Compound; Symmetry; Theory; Result
Ca2Ga2I; P63/mmc; r2SCAN; "spin polarization of the current (negative for minority spin) 0.0 %; range of the plasma energy ħω_p over all directions (highest minus lowest) 1.92 eV"
Mo3P; I-42m; r2SCAN; "spin polarization of the current (negative for minority spin) 0.0 %; minimum plasma energy ħω_p over all directions 2.45 eV; largest principal plasma frequency 2.94 eV; ρ_0λ 17.8 10⁻¹⁶ Ω m²; ρ_0λ along the optimal transport axis 14.1 10⁻¹⁶ Ω m²; worst-axis ρλ product 20.4 10⁻¹⁶ Ω m²"
NbWO2Cl4; C2/m; r2SCAN+rVV10; "spin polarization of the current (negative for minority spin) 0.0 %; Fermi velocity (RMS average) 4.28 10⁵ m/s; minimum plasma energy ħω_p over all directions 0.23 eV; ρ_0λ 41.1 10⁻¹⁶ Ω m²; ρ_0λ along the optimal transport axis 14.1 10⁻¹⁶ Ω m²; largest principal value of ω_p 4.38 eV"
lutetium monogermanide (LuGe); Cmcm; r2SCAN; spin polarization of the current (negative for minority spin) 0.0 %
SrCuPF; P4/nmm; r2SCAN; "spin polarization of the current (negative for minority spin) 0.0 %; minimum plasma energy ħω_p over all directions 0.29 eV; largest principal plasma frequency 4.36 eV; ρ_0λ 20.0 10⁻¹⁶ Ω m²; ρ_0λ along the optimal transport axis 13.4 10⁻¹⁶ Ω m²; Fermi velocity (RMS average) 5.09 10⁵ m/s"
Pd7Be; R3; r2SCAN; "spin polarization of the current (negative for minority spin) 0.0 %; minimum plasma energy ħω_p over all directions 2.03 eV; largest principal plasma frequency 2.21 eV; ρ_0λ 18.9 10⁻¹⁶ Ω m²; ρ_0λ along the optimal transport axis 16.3 10⁻¹⁶ Ω m²; worst-axis ρλ product 20.5 10⁻¹⁶ Ω m²"
CaRh2B2; Fddd; r2SCAN; "spin polarization of the current (negative for minority spin) 0.0 %; minimum plasma energy ħω_p over all directions 1.81 eV; largest principal plasma frequency 2.61 eV; ρ_0λ 41.9 10⁻¹⁶ Ω m²; ρ_0λ along the optimal transport axis 33.2 10⁻¹⁶ Ω m²; worst-axis ρλ product 67.3 10⁻¹⁶ Ω m²"
Li2BiSb; Fm-3m; r2SCAN; "spin polarization of the current (negative for minority spin) 0.0 %; minimum plasma energy ħω_p over all directions 9.81 eV; largest principal plasma frequency 9.81 eV; ρ_0λ 8.2 10⁻¹⁶ Ω m²; ρ_0λ along the optimal transport axis 8.2 10⁻¹⁶ Ω m²; worst-axis ρλ product 8.2 10⁻¹⁶ Ω m²"
LaPdP; P63/mmc; r2SCAN; spin polarization of the current (negative for minority spin) 0.0 %
Lu4ReTe2; I4/mcm; PBEsol; "spin polarization of the current (negative for minority spin) 0.0 %; maximum-to-median ratio of the three principal plasma frequencies 3.9"
Lu4PbC2Sb; P-6m2; r2SCAN+rVV10; "spin polarization of the current (negative for minority spin) 0.0 %; Fermi velocity (RMS average) 7.07 10⁵ m/s; minimum plasma energy ħω_p over all directions 0.51 eV; ρ_0λ 21.1 10⁻¹⁶ Ω m²; ρ_0λ along the optimal transport axis 14.2 10⁻¹⁶ Ω m²; worst-axis ρλ product 872.7 10⁻¹⁶ Ω m²"
tetradymite-type Hf2PTe2; R-3m; r2SCAN; "spin polarization of the current (negative for minority spin) 0.0 %; minimum plasma energy ħω_p over all directions 1.92 eV; largest principal plasma frequency 4.65 eV; ρ_0λ 22.5 10⁻¹⁶ Ω m²; ρ_0λ along the optimal transport axis 16.2 10⁻¹⁶ Ω m²; worst-axis ρλ product 99.8 10⁻¹⁶ Ω m²"